First-principles data

When the orthorhombic SnAgScS3(010) surface in Cmcm (13.7 Å thick) is calculated with HISS, the calculated smallest direct gap is 2.393 eV.
When a two-dimensional structure of trigonal SbTeBr in P3m1 (layer count 2) is calculated with LAK, the calculated smallest direct gap is 0.944 eV.